Simulation summary

| crystal | symmetry | method | remark | result |
|---|---|---|---|---|
| Sc2NbSbO8 | Cm | DFT (r2SCAN) | doubtful | hole eff. mass (directional harmonic avg.) 6.310 mₑ |
| Sr4WFe3O12 | P4/mmm | DFT-PBEsol | - | mass density 6.371 g/cm³; nearest-neighbor distance averaged over all atoms 2.067 Å; a 5.485 Å; c-axis lattice parameter 7.743 Å; mean distance d_avg of the 6 nearest atoms from the W site 1.905 Å |